1. NbSi2 [P6222], Pt migration by the vacancy mechanism, on Si's site, paired with a vacancy of Si, rich limits set by the pure elements or spontaneous vacancies, ignoring other compounds: RPBE on r2SCAN geometries (remark: the same calculation in r2SCAN missed its lab check; diffusion in real samples may be far faster) diffusion activation energy at the equilibrium vacancy concentration under Nb-rich conditions 2.03 eV, diffusion activation energy at the equilibrium vacancy concentration under Si-rich conditions 2.82 eV